Calculations on NH on the Ru(0001) surface covered by one monolayer of H occupying fcc threefold hollows (coverage 0.99 per nm², intact) with vdW-DF2 (remark: at best metastable, as a reacted form is lower in r2SCAN+rVV10; a bond of the surface opens) yield a shortest adsorbate–surface N–Ru distance of 2.05 angstrom.